When the band of the antisymmetric Si-O stretch of O bonded to C and Si (mixed with the skeletal bend at Si bonded to C and three O; one mode per cell) at the reacting site after the step O-H* + Si(nPr)(OMe)3 → O-Si(nPr)(OMe)2* + MeOH on (101) surface of α-cristobalite SiO2 with 4.9 Q³ silanols/nm² (1.6 nm² cell) is calculated with PBEsol (remark: not checked against measurements; the product may have lower forms; rough, from few k-points), the in-plane infrared intensity Ix + Iy per cell is 95 km/mol.
We ran PBEsol on the band of the bend of SiH bonded to three Si (2 modes per cell) at the reacting site after the step PH3(g) → PH2* + H* (at the two atoms of one dimer (bare Si and bare Si)) on clean, 2×1-reconstructed (001) face of silicon (2.4 nm² cell) (remark: not checked against measurements; the product may have lower forms) and found that its IR intensity per cell with the field normal to the surface is 0.1 km/mol.